DFT results

DFT-r2SCAN run on tetragonal Ti8AgZn3 (No. 123) finished: reflectance (450 nm) = 56 %, reflectance (550 nm) = 59 %, reflectance (633 nm) = 61 %, reflectance (650 nm) = 60 %
DFT-r2SCAN run on CrCoAs2 (Pmn21) finished: field gradient Vzz (Cr) = -1.89 ×10²¹ V/m², field gradient's asymmetry (Cr) = 0.31, quadrupole coupling size (Cr) = 6.86 MHz, highest NQR line (Cr) = 3.48 MHz, field gradient Vzz (Co) = 1.90 ×10²¹ V/m², field gradient's asymmetry (Co) = 0.80